DFT results

1. Ti–MgS–GaP(110) heterostructure with 1 atomic planes of MgS: PBEsol line-up and work functions (HSE06 valence edge cancels) S parameter for Fermi-level pinning 0.35
2. Ir on 1-plane BeTe on Si(110): PBEsol line-up and work functions (HSE06 valence edge cancels) S parameter for Fermi-level pinning 0.15
3. Ti–AlP–GaP(110) heterostructure with 2 atomic planes of AlP: PBEsol line-up and work functions (HSE06 valence edge cancels) S parameter for Fermi-level pinning 0.12